{"formula": "the reaction RhCl3* → RhCl2* + Cl* on Rh(111) precovered with 9.9 Si per nm²", "case": "1.01 nm² cell", "xc": "rev-vdW-DF2", "remark": "this method missed its lab check on clean surfaces' barriers; a bond is so stretched that an adsorbate may be little more than its pieces; it may split as it lands", "energy barrier for the surface reaction from the adsorbed initial state [eV]": 0.23}
{"formula": "reaction chd* → cyclo[CH2CHCHCHCHCH]* + H* on Mo(110) precovered with 8.0 Cl per nm²", "case": "1.12 nm² cell, chd: 1,3-cyclohexadiene", "xc": "RPBE//rev-vdW-DF2", "remark": "the barrier may be too low, as DFT didn't follow the whole path; the reactant is unbound in this method, so this means little", "energy barrier for the surface reaction from the adsorbed initial state [eV]": 1.84}
{"formula": "Ru(acac)3* → Ru(CH3C(O)CHC(CH2)O)(acac)2* + H* step on ruthenium (10-15) bearing 5.9 adsorbed NH per nm²", "case": "1.69 nm² cell, acac: acetylacetonate", "xc": "optB88-vdW//rev-vdW-DF2", "remark": "the same calculation in rev-vdW-DF2 missed its lab check on clean surfaces' barriers; the layer rearranges into a higher form than its reference, and a lower one may exist; the search may have missed a lower arrangement of the layer", "energy barrier for the surface reaction from the adsorbed initial state [eV]": 0.65, "apparent activation energy relative to the gas-phase reactant [eV]": -1.97, "transition-state destabilisation relative to the clean surface, both energies referenced to the gas (positive = less stable) [eV]": 3.10}